First-principles data

[TASK] V_O with added H near the a-ZrO₂/a-Al₂O₃ interface, 5.2 Å into the amorphous Al2O3 from interface 1 (remark: one site in one model; one charge is only metastable; includes a wider rearrangement of the stack; the same calculation in HSE06 missed its lab check): ε(+1/0) − E_VBM, a-ZrO₂ = 4.72 eV
[HISS] an O vacancy near the interface of amorphous ZrO2 on amorphous SiO2, 5.6 Å into the amorphous SiO2 from interface 2, at a site bonded to 2 Si (remark: one site in one model; a metastable level in HSE06; includes a wider rearrangement of the stack; not converged with the cell's size; the same calculation in HSE06 missed its lab check): ε(+2/+1) − E_VBM, a-ZrO₂ = 3.60 eV